ABC-type thermal ALD of Mo on Mo(110) (A = MoBr₄, B = O₂, C = H₂), doses: 10 Pa for 2 s then 100 Pa for 10 s then 100 Pa for 10 s, with 5 s purges by a mean-field microkinetic model on r2SCAN+rVV10//rev-vdW-DF2 (worse than guessing on published processes) (remark: this model missed its lab check; saturation is unsure, as dense layers rebuild the surface; no growth of Mo, with solid MoO2 favoured; that may be false, as this functional puts deposition too far uphill) -> net Mo growth per cycle (100 °C) 0.00 atoms/nm², net Mo growth per cycle (200 °C) 0.00 atoms/nm², net Mo growth per cycle (300 °C) 0.00 atoms/nm²